HSE06@PBE predicts that the (001) surface of ferruccite (NaBF4) (Cmcm) (3.5 Å film) has an ionization potential of 10.95 eV.
DFT-PBEsol predicts that the (001) surface of AuIn2Sb2 (P2/c) (8.6 Å film) has a surface energy of 0.49 J/m².
MACE-MPA-0 (machine-learned potential) gives Mg2ZnO3 (Immm) a formation energy of -2.37 eV per atom.
DFT-PBEsol gives a neutral Co vacancy in CoSb3 (Im-3) (32-atom cell, Sb-rich) (remark: doubtful: it includes the strain energy of another functional's geometry) a formation energy of 1.56 eV.
r2SCAN+D3(BJ)-ATM predicts that Mo3S4Se2 (No. 8) (remark: doubtful: it includes the strain energy of another functional's geometry) has a formation energy of -0.95 eV per atom.
DFT-PBEsol gives B2 InPd(1 1 0) surface (11.5 Å film) a surface energy of 0.94 J/m².
DFT-PBE predicts that the (001) surface of HfTiO4 (P2/c) (7.7 Å film) has a surface energy of 1.06 J/m².
DFT-PBEsol predicts that SnSi2Ge3(1 0 0) surface (No. 119) (4.0 Å film, hydrogen-capped) has an electron affinity of 3.28 eV.
DFT-PBE predicts that a neutral Nb monovacancy in Co4NbTi (No. 216) (24-atom cell, from the pure elements) has a formation energy of 2.57 eV.
DFT-r2SCAN gives a thin film exposing the (111) face of Au (gold) (about 12 Å thick, with Ag for the outermost Au) a density of states within about 0.2 eV of the Fermi level of 0.273 states/eV per atom.
DFT-PBE predicts that BaSrTi2O6 (Imm2) has a lattice constant a of 5.678 Å, a lattice constant b of 7.918 Å and a lattice constant c of 5.712 Å.
DFT-r2SCAN gives In2NP (R3m) a density of states within about 0.4 eV of the Fermi level of 0.089 states/eV per atom.
Experimentally, undoped GeS2 (phase not stated) has a band gap of 3.4 eV. RPBE predicts that a neutral S monovacancy in GeS2 (germanium disulfide) (No. 122) (24-atom cell) has a computed widest gap near the Fermi level of 1.686 eV and a computed gap between filled and empty levels of 1.686 eV.
DFT-PBEsol predicts that MoTiSi2(1 0 0) surface (No. 31) (5.9 Å film) (remark: doubtful: it includes the strain energy of another functional's geometry) has a surface energy of 2.12 J/m².
DFT-PBEsol predicts that Au substituting for Zn (next to 3 S and 1 Se) in CdZn2S2Se (P3m1) (1 in 8) (remark: doubtful) has a net spin moment of the cell of 0.441 μB and a largest spin moment on one atom of 0.091 μB.
DFT-PBE gives Ni2LaAs2 (No. 129) a volume of 17.3 Å³ per atom.
PW91 predicts that WGeSi(1 1 0) surface (No. 107) (11.5 Å film) has a density of states within about 0.2 eV of the Fermi level of 0.614 states/eV per atom.
RPBE predicts that CaF2-type iron disilicide(1 1 1) surface (12.4 Å film) (remark: doubtful) has a net magnetic moment of 0.00 μB per atom.
SCAN predicts that the (100) surface of In2GaN3 (I-4m2) (5.2 Å film) has an ionization potential of 5.38 eV.
AM05 gives ordered HgS0.5Te0.5 (No. 160) a volume of 30.5 Å³ per atom.
rVV10 predicts that SnGeSb4Te8 (Cm) has a mean spacing of the layers of 14.06 Å.
r2SCAN+SOC predicts that a neutral native Au interstitial in AuTh (No. 63) (24-atom cell) has a density of states within about 0.4 eV of the Fermi level of 0.845 states/eV per atom.
DFT (LDA) gives SnTiO4(1 0 0) surface (No. 119) (5.7 Å film) a computed band gap of 2.13 eV.
Measurements on CdSe (F-43m) find a = 6.05 Å (cubic, 300 K) and a density of 5.66 g/cm³ (zinc blende). DFT-PBE gives zinc-blende CdSe (F-43m) a lattice constant a of 6.184 Å, a density of 5.375 g/cm³, a mean distance to the nearest neighbour of 2.678 Å and a shortest distance between two atoms of 2.678 Å.